Simulation summary

4H-carborundum, F_C-Al_Si complex, 4H polytype, charge +1, spin 1/2, on the hexagonal site of Si and the quasi-cubic site of C, about Cs symmetry, nucleus: C with 4 Si at 1.83 to 1.90 Å, 1.83 Å from the atom with the most spin, mean of 2 alike by PBEsol on HSE06 geometries (remark: this charge is never the stable one) => isotropic ¹³C hyperfine coupling a 4.55 MHz, axial ¹³C hyperfine coupling b (A∥ = a + 2b) 2.52 MHz, net spin on the atom (in its Voronoi cell) 0.029 electrons